{"formula": "bare β-Si3N4(0001)", "case": "surface N atom (bonded to 2 Si, and to B of the adsorbate; 0.3 Å below the adsorbate-free surface's top heavy atom) beside reacted BCl3 (split into BCl2 (on N and Si) and Cl (on Si)), coverage 0.67 per nm²", "xc": "PBEsol ΔSCF on r2SCAN+rVV10 geometries", "remark": "its lab check passed, but had no case like this; the surface is metastable, as it has a lower form; other products may be lower", "N 1s XPS binding energy referred to the vacuum level of the surface before adsorption and calibrated to a single measured peak [eV]": 403.94, "binding energy offset of the nitrogen 1s photoemission peak from the substrate's own peak [eV]": 1.12}